W3RhB3 (space group Cmcm), neutral vacant W site (4-fold site), 42-atom cell, from the pure elements
functional: r²SCAN+SOC
remark: doubtful: it includes the strain energy of another functional's geometry
formation enthalpy: 2.03 eV

Cs2Tl3Br5 (space group C2/m), neutral F interstitial, 30-atom cell, from the pure elements
functional: r2SCAN meta-GGA
formation enthalpy: -1.51 eV

Y2ZnAl (space group P4/mmm), neutral Y vacancy, 32-atom cell, from the pure elements
functional: DFT (PBEsol)
formation enthalpy: 2.36 eV

HfZr2TaN4 (space group P-6m2), neutral Zr on the Hf site, 32-atom cell, from the pure elements
functional: HSE06 hybrid DFT
remark: doubtful: it includes the strain energy of another functional's geometry
formation enthalpy: -0.10 eV

Bi3InTe6 (space group Cmc2_1), neutral H interstitial, 40-atom cell, from the pure elements
functional: HSE06 hybrid DFT
remark: doubtful: it includes the strain energy of another functional's geometry
formation enthalpy: 0.39 eV

La2Pd4InGe3 (space group P-4m2), neutral vacant Ge site (4-fold site), 30-atom cell, from the pure elements
functional: HSE06 hybrid DFT
remark: doubtful: it includes the strain energy of another functional's geometry
formation enthalpy: 1.90 eV

Sc4ZrCu (space group P4/mmm), neutral vacant Sc site (12-fold site), 24-atom cell, from the pure elements
functional: HSE06 hybrid DFT
remark: doubtful: it includes the strain energy of another functional's geometry
formation enthalpy: 2.17 eV

Mg2ScAu4Al (space group R-3m), neutral vacant Al site, 32-atom cell, from the pure elements
functional: OFR2
remark: doubtful: it includes the strain energy of another functional's geometry
formation enthalpy: 1.33 eV

KTiS2 (space group R3m), neutral vacant Ti site, 28-atom cell, from the pure elements
functional: HSE06 hybrid DFT
remark: doubtful: it includes the strain energy of another functional's geometry
formation enthalpy: 2.23 eV

Sr2CaPd4In3 (space group P-4m2), neutral vacant Pd site (site 2 of 3), 30-atom cell, from the pure elements
functional: PET-OMAD-S (machine-learned potential)
formation enthalpy: 0.91 eV

Ru3CoRh2Al6 (space group Cmmm), neutral vacant Ru site (site 2 of 2), 36-atom cell, from the pure elements
functional: optB88-vdW
remark: doubtful: it includes the strain energy of another functional's geometry
formation enthalpy: 1.51 eV

SrRh6SbAs3 (space group P-6m2), neutral vacant Rh site (4-fold site), 33-atom cell, from the pure elements
functional: optB88-vdW
remark: doubtful: it includes the strain energy of another functional's geometry
formation enthalpy: -0.15 eV

Ba2Au5Ge3 (space group P-4m2), neutral vacant Ba site, 30-atom cell, from the pure elements
functional: HSE06 hybrid DFT
remark: doubtful: it includes the strain energy of another functional's geometry
formation enthalpy: 3.81 eV

Ta6CrAlC4 (space group P-6m2), neutral vacant Ta site (site 1 of 3), 48-atom cell, from the pure elements
functional: PET-OMat-S (machine-learned potential)
formation enthalpy: 3.12 eV

CsK2Br3 (space group Immm), neutral Br vacancy (site 2 of 2), 30-atom cell, from the pure elements
functional: HSE06 hybrid DFT
formation enthalpy: 4.25 eV

Cd3ZnS4 (space group Amm2), neutral Zn on the Cd site (site 1 of 2), 32-atom cell, from the pure elements
functional: PET-MAD-S 1.6 (machine-learned potential)
formation enthalpy: -0.29 eV

Ba4Au3Zn (space group Pmm2), neutral vacant Zn site, 32-atom cell, from the pure elements
functional: HSE06 hybrid DFT
remark: doubtful: it includes the strain energy of another functional's geometry
formation enthalpy: 0.34 eV

W2Mo2STe7 (space group P3m1), neutral vacant Te site (site 5 of 7), 36-atom cell, from the pure elements
functional: SOGGA
remark: doubtful: it includes the strain energy of another functional's geometry
formation enthalpy: 2.31 eV

GeSi4C4Sn (space group I-4), neutral Si vacancy, 40-atom cell, from the pure elements
functional: rVV10
remark: doubtful: it includes the strain energy of another functional's geometry
formation enthalpy: 2.91 eV

Sr2TlSbO6 (space group R-3), neutral Sr vacancy, 30-atom cell, from the pure elements
functional: MACE-MPA-0 (machine-learned potential)
formation enthalpy: 8.19 eV

W2V2S7Se (space group P3m1), neutral vanadium on the W site (site 2 of 2), 36-atom cell, from the pure elements
functional: MACE-MPA-0 (machine-learned potential)
remark: doubtful: it includes the strain energy of another functional's geometry
formation enthalpy: -0.18 eV

Zr3TiAs4 (space group P3m1), neutral vacant As site (site 2 of 4), 32-atom cell, from the pure elements
functional: r2SCAN meta-GGA
formation enthalpy: 4.05 eV

Ca2Pd3Sb2 (space group C2/m), neutral vacant Sb site, 28-atom cell, from the pure elements
functional: HSE06 hybrid DFT
remark: doubtful: it includes the strain energy of another functional's geometry
formation enthalpy: 2.05 eV

Au2Cu3Zn3 (space group Pmmm), neutral vacant Au site, 32-atom cell, from the pure elements
functional: r2SCAN meta-GGA
formation enthalpy: 1.20 eV